{"compound": "GaN", "system": "Cd_Ga–Cd_Ga center, charge -1, spin 1/2, about Cs symmetry, nucleus: Ga with 4 N at 1.92 to 1.96 Å, 4.59 Å from the atom with the most spin, mean of 2 alike", "method": "hybrid DFT (HSE06)", "nuclear quadrupole coupling constant (NQCC) of gallium-69 [MHz]": -8.49, "η_Q": 0.30, "Voronoi atomic spin population ρ [electrons]": 0.000, "s-projected spin magnetization within the atom's PAW sphere [electrons]": -0.001, "atomic d spin population ρ_d (PAW sphere) [electrons]": 0.002}